## Co$_2$NiGa$_4$ (I4/mmm, no. 139)
r²SCAN results
largest sphere-integrated spin magnetic moment: 0.78 Bohr magnetons
energy change from the most favourable altermagnetic order to the most favourable competing order: -22 meV per magnetic atom

## Bi$_2$CuMnO$_6$ (C2/m, no. 12)
r2SCAN+U results
largest sphere-integrated spin magnetic moment: 2.60 Bohr magnetons

## FrGdZnPo$_3$ (Cmcm, no. 63)
r2SCAN+rVV10 results
largest sphere-integrated spin magnetic moment: 7.04 Bohr magnetons
energy change from the most favourable altermagnetic order to the most favourable competing order: -1.4 meV per magnetic atom

## CrN (Cmcm)
r²SCAN results
largest sphere-integrated spin magnetic moment: 2.19 Bohr magnetons
energy change from the most favourable altermagnetic order to the most favourable competing order: -214 meV per magnetic atom
experiment: CrN (phase not stated): ordered moment = 2.4 μB (for Cr, 77 K)

## Sc$_6$Co$_2$Sb (Immm, no. 71)
r²SCAN results
largest sphere-integrated spin magnetic moment: 0.55 Bohr magnetons

## MgCoGeO$_4$ (Imma, no. 74)
r2SCAN+U results
largest sphere-integrated spin magnetic moment: 2.58 Bohr magnetons
energy change from the most favourable altermagnetic order to the most favourable competing order: -4.0 meV per magnetic atom

## Mn2Sb3Te (Pm)
r²SCAN results
largest sphere-integrated spin magnetic moment: 3.82 Bohr magnetons

## UPdGa (P$\bar{6}$2m, no. 189)
r²SCAN results
largest sphere-integrated spin magnetic moment: 2.34 Bohr magnetons

## Gd(SO$_4$)(OH) (P2$_1$/c, no. 14)
r²SCAN results
largest sphere-integrated spin magnetic moment: 6.88 Bohr magnetons
energy change from the most favourable altermagnetic order to the most favourable competing order: -0.6 meV per magnetic atom

## Fr$_2$MnS$_2$ (Ibam, no. 72)
r2SCAN+rVV10 results
largest sphere-integrated spin magnetic moment: 4.09 Bohr magnetons

## CsGdBeTe3 (Cmcm)
r2SCAN+rVV10 results
largest sphere-integrated spin magnetic moment: 7.01 Bohr magnetons
energy change from the most favourable altermagnetic order to the most favourable competing order: -0.9 meV per magnetic atom

## Hf$_2$FeP$_2$ (P6$_3$/mmc, no. 194)
r²SCAN results
largest sphere-integrated spin magnetic moment: 1.27 Bohr magnetons

## CaGd$_2$Po$_4$ (P2/m, no. 10)
r2SCAN+rVV10 results
largest sphere-integrated spin magnetic moment: 7.06 Bohr magnetons

## PbMnIn$_2$I$_6$ (R3, no. 146)
r2SCAN+U+rVV10 results
largest sphere-integrated spin magnetic moment: 4.60 Bohr magnetons

## V$_6$GaSn (Pm$\bar{3}$, no. 200)
r²SCAN results
largest sphere-integrated spin magnetic moment: 1.34 Bohr magnetons

## Sc$_3$FeSi$_3$ (C2/m, no. 12)
r²SCAN results
largest sphere-integrated spin magnetic moment: 1.72 Bohr magnetons

## Fe$_4$RuIr$_5$ (P4/mmm, no. 123)
r²SCAN results
largest sphere-integrated spin magnetic moment: 3.16 Bohr magnetons

## VAu$_6$In (P4/mmm, no. 123)
r²SCAN results
largest sphere-integrated spin magnetic moment: 2.65 Bohr magnetons

## YRuO$_4$ (P2$_1$/c, no. 14)
r²SCAN results
largest sphere-integrated spin magnetic moment: 1.37 Bohr magnetons
energy change from the most favourable altermagnetic order to the most favourable competing order: -1.3 meV per magnetic atom

## MnThSe$_3$ (Cmcm, no. 63)
r²SCAN results
largest sphere-integrated spin magnetic moment: 4.31 Bohr magnetons
energy change from the most favourable altermagnetic order to the most favourable competing order: -3.1 meV per magnetic atom

## La$_2$Co$_2$Zn (C2/c, no. 15)
r²SCAN results
largest sphere-integrated spin magnetic moment: 1.01 Bohr magnetons
energy change from the most favourable altermagnetic order to the most favourable competing order: -17 meV per magnetic atom

## NiIr$_2$ (Cmcm, no. 63)
r²SCAN results
largest sphere-integrated spin magnetic moment: 0.33 Bohr magnetons

## GdAgO$_2$ (P6$_3$/mmc, no. 194)
r²SCAN results
largest sphere-integrated spin magnetic moment: 6.86 Bohr magnetons
energy change from the most favourable altermagnetic order to the most favourable competing order: -4.5 meV per magnetic atom

## TaMnRu2 (Fm-3m)
r²SCAN results
largest sphere-integrated spin magnetic moment: 3.83 Bohr magnetons